Computed values

Within the study of a defect in HSE06 (on r2SCAN's structures), a Te_{N} center in tetragonal SrBe2N2 [I4/mcm, tetragonal] is found to have a Te's donor level below the conduction-band bottom, by HSE06 of 0.09 eV and a defect's deepest level by HSE06, from the nearer band edge of 0.09 eV.